Simulation summary

Crystal  Space group  System  Method  Remark  Strain normal to the (0001) plane [%]
Cs2FCl  No. 166  +2.4% biaxial strain in the (0001) plane  r²SCAN  doubtful  -2.673